As3HO6 (P21/c)
functional: r2SCAN meta-GGA
electron Fröhlich coupling constant α: 3.49
large electron polaron binding energy: 236.2 meV
phonon-renormalised electron mass (Fröhlich polaron): 3.842 m_0
ε∞ (polaron model input): 3.17
static dielectric constant used in the polaron calculation: 7.5
average LO phonon energy: 63 meV